compound; symmetry; case; theory; remark; highest zone-center phonon [cm⁻¹]
seleninyl difluoride (SeOF2); P2_1/m; -; vdW-DF3-opt1; without LO-TO splitting; 992
Cd2HgZnSe3S; Pmm2; +1.2% biaxial strain in the (001) plane; r2SCAN meta-GGA; without LO-TO splitting; 265
Sc2S; P-3m1; uniaxial strain ε = +3.6% along [1-100]; PET-MAD-S 1.6 (machine-learned potential); without LO-TO splitting; 324
ordered Hg0.5Cd0.5S; Cm; at the lattice parameters of HgZnS2; r2SCAN meta-GGA; without LO-TO splitting; 359